Calculated properties

reaction Ir(MeCp)(cod)(g) + 75/4 O2(g) → Ir(s) + 14 CO2(g) + 19/2 H2O(g), cod: 1,5-cyclooctadiene
functional: CCSD(T) with measured sublimation enthalpies
ΔH(298 K) of reaction: -83.16 eV

reaction Ru(C2H5)Cp(CO)2(g) + 16 H2O(g) → Ru(s) + 9 CO2(g) + 21 H2(g)
functional: CCSD(T) with measured sublimation enthalpies
ΔH(298 K) of reaction: 6.23 eV

reaction MoHCp(CO)3(g) + 10/3 O3(g) → Mo(s) + 5 CO2(g) + 3 CO(g) + 3 H2(g)
functional: ωB97M(2) with measured sublimation enthalpies
remark: the same calculation in ωB97M-V missed its lab check
ΔH(298 K) of reaction: -25.86 eV

the reaction Rh(acac)(CO)2(g) + 6 H2O(g) → Rh(s) + 3 CO2(g) + 4 CO(g) + 19/2 H2(g), acac: acetylacetonate
functional: CCSD(T) with measured sublimation enthalpies
ΔH(298 K) of reaction: 5.00 eV